First-principles data

r2SCAN predicts that an O atom (bonded to 2 Ga and 1 Zn; to 2 Ga and 2 Zn without the defect; 2.90 Å from the defect) at an O vacancy (charge +2; the missing O was bonded to 2 Ga and 1 Zn; nearest metals Ga at 2.3 Å, Ga at 2.8 Å, Zn at 3.4 Å and In at 4.0 Å) in low-density amorphous InGaZnO4 (5.24 g/cm³) (remark: not checked against measurements; a learned potential made the glass; without the cell's charged background, about 0.2 eV higher per unit of positive charge; with the core hole its sign may differ) has an initial-state O 1s binding-energy shift (relative to its element's mean in the defect-free film) of 0.43 eV and an initial-state O 1s binding-energy shift (relative to the same atom without the defect) of 0.08 eV.